When MgInBr2Cl (P4/mmm) is calculated with hybrid DFT (HSE06), the softest optical mode frequency at q = 0 (negative if unstable) is -28.50 cm-1.